CuPd2O5 (space group C2/c) by r²SCAN → volume per atom 11 Å³/atom
Ca2MgAg4Ga3 (space group P-4m2) by r²SCAN → bare Drude plasma energy 5.82 eV, lowest unscreened intraband plasma energy over electric-field directions 5.37 eV, energy of the lowest plasmon mode 10.91 eV, −ε_1/ε_2 at 633 nm 1.8, percentage of solar radiation absorbed by an opaque slab 23 %, light transmittance τ_v of a 10 nm layer 43 %
Ba2Ac2S5 (space group Cmce) by r2SCAN+rVV10 → volume per atom 29 Å³/atom
C28H34N8O8S2 (space group P-1) by r2SCAN+rVV10 → m_e* 20.00 m0
Cm(NO3)(SO4)·3H2O (space group P21/m) by r2SCAN+rVV10 → hull distance 0.0 meV per atom, atomisation energy per atom 4.32 eV per atom, mass per unit volume 4.08 g/cm³, M_tot 0.00 μB per formula unit, heat of formation with spin-orbit effects included -1.441 eV per atom
Pt5Ag (space group Cmmm) by r²SCAN → elastic constant C44 89.6 GPa, elastic constant C55 94.6 GPa, elastic constant C66 66.7 GPa
Hf4BTe5 (space group C2/m) by r2SCAN+rVV10 → DOS at the Fermi level 0.32 per eV per atom
MgTaPd4 (space group C2/m) by r²SCAN → ε_2^inter(3 eV) 18, ε_2^inter(5 eV) 7.1